With LDA, we obtain for the zinc blende polymorph of Zn$_{0.67}$Mg$_{0.33}$O with an anion-site Se fraction of 8.33% (stress-free, one quasi-random Zn32Mg16O44Se4 cell) (remark: not checked against measurements) an energy relative to the wurtzite phase of 21.9 meV per formula unit. Calculations on calcium and hafnium co-doped Al$_{0.75}$Sc$_{0.25}$N, rocksalt phase, at 4.17% and 4.17% of the cation sites, respectively (stress-free, one quasi-random Al32Sc12Hf2Ca2N48 cell) with r2SCAN (remark: the same calculation in r2SCAN+rVV10 missed its lab check) yield an energy relative to the wurtzite phase of 187.4 meV per formula unit. Calculations on beryllium and zirconium co-doped GaN, hexagonal BN-like polymorph with planarity enforced, 8.33% and 8.33% of cation sites respectively (stress-free, one quasi-random Ga40Be4Zr4N48 cell) with r2SCAN (remark: not checked against measurements) yield an energy relative to the wurtzite phase of 367.3 meV per formula unit.